Within DFT-PBEsol, Co3Fe2Ge (P-3m1) is found to have a lattice parameter a of 3.971 Å, a cell length c of 4.902 Å, a D_calc of 8.960 g/cm3 and an average nearest-neighbor distance ⟨dNN⟩ of 2.424 Å.
PtTi3S8 (R-3m) (P = 4.5 GPa) was studied in r²SCAN+D3(BJ), where its lattice parameter a equals 6.669 Å, its cell length c equals 16.74 Å, its D_calc equals 4.598 g/cm3, its average nearest-neighbor distance ⟨dNN⟩ equals 2.388 Å, its minimum distance from Pt to its nearest neighbors equals 2.390 Å and its largest Pt–ligand distance in the first coordination shell equals 2.390 Å.